## InGaZnO4 with an amorphous structure, O atom (bonded to 2 In and 1 Zn; 2.95 Å from the defect) at an O vacancy holding one H (charge -1; as H on metal; the missing O was bonded to 1 In, 2 Ga and 1 Zn; nearest metals Zn at 1.8 Å, Ga at 2.2 Å, Ga at 2.4 Å, In at 2.5 Å and Ga at 2.9 Å)
DFT (r2SCAN) results
remark: not checked against measurements; a learned potential made the glass; it may ionize in a larger cell; metals trap two of the electrons, and in HSE06 such forms are almost never as stable as charge +1; includes a lasting rearrangement of the glass; without the cell's charged background, about 0.2 eV higher per unit of positive charge; with the core hole its sign may differ
O 1s binding energy shift without final-state effects, relative to the O average in the defect-free film: -0.39 eV
initial-state O 1s core-level shift (CLS) from the same atom's binding energy in the pristine structure: 0.25 eV